According to r²SCAN, ZnPdGaO4 (001) (space group C2/m) (terminated by Ga over Zn) has a vacuum work function of 5.05 eV.

At the r²SCAN level, LaScRh2Ga2 (10-10) (space group P-3m1) (terminated by LaSc over RhGa) shows a vacuum work function of 2.77 eV.

At the r²SCAN level, Ta11Ru (001) (space group Immm) (terminated by 3 Ta over Ta) shows a vacuum work function of 4.91 eV.

At the r²SCAN level, ZrAl3-type MgPd3 (001) (terminated by MgPd over 2 Pd) shows a vacuum work function of 4.26 eV.